Within detailed balance with unit sticking on optB88-vdW//rev-vdW-DF2, CH3/Cu(111) (remark: the same calculation in rev-vdW-DF2 missed its lab check on binding energies) is found to have a log10 of the desorption rate constant in s⁻¹ at 200 °C of 0.6, a log10 of the desorption rate constant in s⁻¹ at 300 °C of 3.3 and a log10 of the desorption rate constant in s⁻¹ at 400 °C of 5.1.